Computed values

r2SCAN+rVV10 gives MoO2(010) (P21/c) on a MgO2H2(0001) (P-3m1) substrate a minimum interfacial distance of 1.97 angstrom and an interfacial dipole of 1.65 eV.
r2SCAN+rVV10 gives FeSn2(100) (I4/mcm) on a RbTbSe2(10-11) (R-3m) substrate a minimum interfacial distance of 2.44 angstrom and an interfacial dipole of 1.40 eV.
r2SCAN+rVV10 predicts that LaCuOSe(102) (P4/nmm) on a SrTiO3(100) (Pm-3m) substrate has an ideal work of separation of 1.42 J/m2, a minimum interfacial distance of 1.95 angstrom and an interfacial dipole of -0.46 eV.
r2SCAN+rVV10 predicts that CaZn2As2(0001) (P-3m1) on a CdCN2(01-12) (R-3m) substrate has an ideal work of separation of 0.79 J/m2, a minimum interfacial distance of 2.10 angstrom and an interfacial dipole of 0.83 eV.
r2SCAN+rVV10 predicts that PdCoO2(01-15) (R-3m) on a Nb2B3(010) (Cmcm) substrate has an ideal work of separation of 3.95 J/m2, a minimum interfacial distance of 2.12 angstrom and a contact potential difference Φ(film) − Φ(substrate) of 0.19 eV.
r2SCAN with HSE06 band edges gives MnSi on Si(001), with segregated Sc (remark: this method failed its lab check) an electron Schottky barrier of 0.39 eV and a hole Schottky barrier of 0.73 eV.
r2SCAN+rVV10 predicts that YF3(010) (Pnma) on a NbN(100) (Fm-3m) substrate (remark: an idealized interface; this method failed its lab check) has a static (relaxed-ion) inverse interfacial capacitance of -0.5 m²/F and an added EOT (electronic + ionic response) of -0.2 angstrom.
r2SCAN+rVV10 with HSE06 band edges gives the TiAl3(001) (I4/mmm)/GeO2(100) (P42/mnm) contact (remark: this method failed a lab check: a barrier's change between two metals on one substrate) an electron Schottky barrier of -0.17 eV and a hole Schottky barrier of 3.92 eV.
r2SCAN+rVV10 with HSE06 band edges gives the CoB(210) (Pnma)/BiI3(01-12) (R-3) contact (remark: this method failed a lab check: a barrier's change between two metals on one substrate) a hole Schottky barrier of 1.56 eV.
r2SCAN+rVV10 predicts that Ca(111) (Fm-3m) on a ZnV2O6(201) (C2/m) substrate (remark: this method failed a lab check: work of separation) has an ideal work of separation of 3.94 J/m2.
r2SCAN+rVV10 gives α-cristobalite-type SiO2(001) with a Ca(111) overlayer a vertical distance across the interface of 0.40 angstrom.
r2SCAN with HSE06 band edges predicts that largely disordered Al3Ni on an a-ZrO2 substrate, interfacial oxygen 7 nm⁻² (remark: a learned potential made the glass; doubtful) has a hole Schottky barrier of 4.363 eV.
r2SCAN+rVV10 gives Fe2O3(0001) (R-3c) on a Bi2Se3(0001) (R-3m) substrate an ideal work of separation of 0.69 J/m2, a minimum interfacial distance of 2.54 angstrom and an interfacial dipole of -1.03 eV.
r2SCAN with HSE06 band edges predicts that a CoSi/Si(110) Schottky junction, with segregated As (remark: this method failed its lab check) has an electron Schottky barrier of 0.27 eV and a hole Schottky barrier of 0.85 eV.
r2SCAN+rVV10 with HSE06 band edges predicts that GdAlO3(100) (Pnma) with a Cs2SnCl6(110) (Fm-3m) overlayer (remark: 4f levels left out) has a VBO (film − the substrate) of -1.01 eV and a CBO (film − the substrate) of -3.92 eV.
dielectric-dependent PBE0 predicts that the interface between a-Hf0.5Mg0.5O0.91N0.39 and 4H-SiC (remark: a learned potential made the glass) has a calculated E_g,ins of 4.357 eV.
r2SCAN+rVV10 predicts that Pna21 LiB3O5(100) on R-3c GaF3(01-12) has an ideal work of separation of 1.08 J/m2, a minimum interfacial distance of 1.85 angstrom and an interfacial dipole of -2.74 eV.
r2SCAN predicts that crystalline Re on an a-HfO2 substrate, interfacial oxygen 7 nm⁻² (remark: a learned potential made the glass) has a separated-electrode WF of 5.701 eV and a rigid work of separation of 1.632 J/m2.
r2SCAN+rVV10 predicts that ZrTe3(001) (P21/m) on a CaTiO3(010) (Pnma) substrate has a minimum interfacial distance of 3.37 angstrom.
r2SCAN+rVV10 with HSE06 band edges gives HfO2(010) (Pbca) with a CaMg2As2(0001) (P-3m1) overlayer a VBO (film − the substrate) of 4.14 eV and a CBO (film − the substrate) of -0.03 eV.
r2SCAN+rVV10 with HSE06 band edges predicts that SrO(100) (Fm-3m) with a BiVO4(010) (C2/c) overlayer has a VBO (film − the substrate) of 0.02 eV and a CBO (film − the substrate) of -1.62 eV.
r2SCAN+rVV10 with HSE06 band edges predicts that In2O3(100) (Ia-3) with a BP(100) (F-43m) overlayer has a VBO (film − the substrate) of 2.75 eV and a CBO (film − the substrate) of 2.10 eV.
a dielectric-dependent hybrid with spin–orbit coupling gives NaTaO3/NaNbO3 on NaTaO3(001) a VBO (first layer − the second layer) of -0.201 eV, a calculated energy gap of the first layer of 4.481 eV and a calculated energy gap of the second layer of 3.532 eV.
r2SCAN+rVV10 gives TaB2(10-11) (P6/mmm) on a CuGaSe2(101) (I-42d) substrate (remark: this method failed a lab check: work of separation) an ideal work of separation of 1.08 J/m2.
r2SCAN+rVV10 predicts that 1L-SnSe contacted by Al(100) has an unrelaxed W_sep of 0.593 J/m2, an out-of-plane spacing between the 2D layer and the electrode of 2.893 angstrom, a work function Φ of the contact of 4.354 eV and a VL shift on addition of the two-dimensional layer of -0.223 eV.
r2SCAN predicts that crystalline HfNbN2 on an a-Al2O3 substrate, interfacial oxygen 7 nm⁻² (remark: a learned potential made the glass) has a separated-electrode WF of 5.276 eV.
r2SCAN+rVV10 with HSE06 band edges predicts that 1L-W0.5Mo0.5Se2/1L-WSSe has a CBO (top layer − the bottom layer) of -0.339 eV.
a dielectric-dependent hybrid with spin–orbit coupling predicts that the Ca0.5Pb0.5Zr0.5Sn0.5O3/SrHf0.25Zr0.75O3 interface grown on Ca0.5Pb0.5Zr0.5Sn0.5O3(001) has a VBO (first layer − the second layer) of 1.333 eV, a calculated energy gap of the first layer of 4.423 eV and a calculated energy gap of the second layer of 6.002 eV.
r2SCAN gives a Lu/ZnTe(001) Schottky junction an interface energy of -1.73 J/m2.
r2SCAN with HSE06 band edges predicts that a V3Ir/Ge(111) Schottky junction (remark: this method failed its lab check) has an electron Schottky barrier of 0.59 eV and a hole Schottky barrier of 0.07 eV.
r2SCAN+rVV10 predicts that P42/mbc SeO2(100) on R-3c Al2O3(11-23) has an ideal work of separation of 0.56 J/m2, a minimum interfacial distance of 1.87 angstrom and an interfacial dipole of -1.58 eV.
HSE06 with spin–orbit coupling gives the AlSb0.1875As0.8125/Al0.75In0.25As interface grown on AlP0.5Sb0.5(001) a CBO (second layer − the first layer) of 0.145 eV, a VBO (first layer − the second layer) of 0.138 eV, a calculated energy gap of the first layer of 1.582 eV and a calculated energy gap of the second layer of 1.865 eV.